Calculated properties

crystal & space group & system & method & remark & result \\
\hline
amorphous HfO2 with 6.7 OH per nm² & - & reaction PH2(tBu) → PH(tBu)* + H* (PH2(tBu) = (tert-butyl)phosphine), 1.19 nm² cell, gas at 10 Pa & transition-state theory on HSE06-D3(BJ)//r2SCAN+rVV10 & r2SCAN+rVV10 missed its lab check on sticking probabilities; from a constrained structure, not a true saddle; one patch of a glass that a learned potential made; other bonds change too; the product can fall back, so it assumes a further step that takes 1 s; with estimated vibrations & log10 of the net turnover frequency in s⁻¹ at 150 °C, neglecting competing reactions -22.0; log10 of the net turnover frequency in s⁻¹ at 250 °C, neglecting competing reactions -19.8; log10 of the net turnover frequency in s⁻¹ at 350 °C, neglecting competing reactions -18.8; log10 of the net turnover frequency in s⁻¹ at 450 °C, neglecting competing reactions -18.1 \\
isolated neutral Sc–Te atom pair & - & energies in the center-of-mass system, classical scattering by the repulsive branch of the lowest state identified & scalar-relativistic PBE0 & not checked against measurements & cross section for momentum transfer at an energy of 100 eV 4.84 Å²; cross section for momentum transfer at an energy of 300 eV 2.90 Å²; cross section for momentum transfer at an energy of 1000 eV 1.46 Å²; cross section for momentum transfer at an energy of 3000 eV 0.736 Å² \\
CH2C(C)C(C)CH2 on O/Ru(0001) at an O precoverage of 11.8 atoms/nm² & - & supercell area of 1.02 nm² & optB88-vdW//rev-vdW-DF2 & the same calculation in rev-vdW-DF2 missed its lab check on clean surfaces & formation energy relative to CH4(g) and H2(g) 7.76 eV; ΔΔE_ads vs. clean surface (positive = weaker binding) 2.26 eV \\
hydrogenated amorphous silicon carbonitride (SiCN:H) with 21% H (modelled as Si46N32C26H28) & - & one triplet O2 molecule & transition-state theory on r2SCAN+rVV10 & not checked against measurements; the glass is a bond-switching model; the search can miss sites where the gas takes an electron or reacts; for the intact gas, which may also react with the glass; may be too low, as a cell with no path isn't counted; uncertain by an order of magnitude or more; a real film may be far more permeable; in some cells another electronic state may be lower & dilute-gas permeability at 25 °C (log10 of the value in mol/(m s Pa), median of 3 cells) -35.4; dilute-gas permeability at 200 °C (log10 of the value in mol/(m s Pa), median of 3 cells) -28.0; dilute-gas permeability at 400 °C (log10 of the value in mol/(m s Pa), median of 3 cells) -24.2 \\
the gas-phase reaction WCl5 + SiH(OSiH3)3 → W(Si(OSiH3)3)Cl4 + HCl & - & second reactant: a molecular model of a hydride; surface modeled: silica & PW6B95-D3(BJ)//ωB97X-D3(BJ) & not checked against measurements; another of the model's groups binds in the highest saddle, which may lie too low; strong spin-orbit coupling is left out & enthalpic barrier at 298 K from infinitely separated reactants along the doublet reaction path 80.4 kJ/mol \\
the reaction SiH3I* → SiH3* + I* on Ni-terminated δ-Ni2Si(100) (axes b < a < c) & - & - & harmonic transition-state theory on RPBE//rev-vdW-DF2 & it probably has a faster way to split & log10 of the forward rate coefficient in s⁻¹ at 200 °C 9.2; log10 of the forward rate coefficient in s⁻¹ at 300 °C 9.8; log10 of the forward rate coefficient in s⁻¹ at 400 °C 10.3; log10 of the backward rate constant in site⁻¹ s⁻¹ at 300 °C and unit coverages 3.4; log10 of the probability of reaction per surface impingement from the gas at 300 °C 0.0 \\
Al6Ru & Cmcm, no. 63 & relaxed using the r2SCAN functional, b the shortest axis and c the longest & r2SCAN + Boltzmann transport with a constant mean free path & this method missed its lab check; the bands' parts of the mean Hall coefficient nearly cancel, so unequal scattering could change even its sign; so anisotropic that a polycrystal's value can lie far from the mean & Hall carrier concentration nH at 295 K (from the magnitude of the mean RH) 2.19 ×10²² cm⁻³; μH/λ at 295 K (mean free path λ in nm) 1.15 cm²/(V s) \\
decomposition of surface-bound COOH to surface-bound COH and oxygen adatom on Mo(110) & - & - & harmonic transition-state theory on r2SCAN+rVV10//rev-vdW-DF2 & the same calculation in rev-vdW-DF2 missed its lab check on barriers & log10 of the forward rate coefficient in s⁻¹ at 200 °C 9.5; log10 of the forward rate coefficient in s⁻¹ at 300 °C 10.2; log10 of the forward rate coefficient in s⁻¹ at 400 °C 10.6; log10 of the backward rate constant in site⁻¹ s⁻¹ at 300 °C and unit coverages -3.7 \\
AlN & P63mc, no. 186 & wurtzite phase, tensile loading along [0001] at a fixed pressure of −2 GPa, remaining stresses relaxed, stress and strain measured from the hydrostatically loaded crystal & r2SCAN & on a coarse k-mesh that may miss the band edges & band gap at the r2SCAN maximum stress 3.13 eV \\
the reaction TiCpCl* → Ti(Cp)* + Cl* on Al-terminated Al3Ti(110) & - & - & RPBE//rev-vdW-DF2 & - & activation barrier relative to the adsorbed reactant 0.28 eV \\
Sc/F co-doped SrTiO3 perovskite (1 Sc replacing Ti and 1 F replacing O per 4 f.u.) & - & most stable configuration found, stress-free, Pm symmetry, pseudocubic setting (a ≤ b ≤ c) & LDA & not checked against measurements & a-axis length 3.855 Å; unit cell parameter b 3.897 Å; lattice constant c 3.926 Å; cell volume per formula unit 58.98 Å3; mean angle subtended at a shared anion by adjacent octahedral cations 166.7 °; largest absolute difference between a cell angle and 90° 0.1 ° \\
electron-induced loss of a singly charged chlorine cation from gas-phase NiFCl leaving neutral NiF and 2 free electrons & - & - & PBE0-D3(BJ)//ωB97X-D3(BJ) & not checked against measurements & thermodynamic threshold (T = 0 K) 17.26 eV \\